DFT results

DD-r2SCANH with spin-orbit coupling run on Cs2AgSbCl6 double perovskite in No. 225 finished: Eg^dir − Eg (DD-r2SCANH) = 1.06 eV
DD-r2SCANH with spin-orbit coupling run on Y2CdS4 thiospinel finished: Eg^dir − Eg (DD-r2SCANH) = 0.00 eV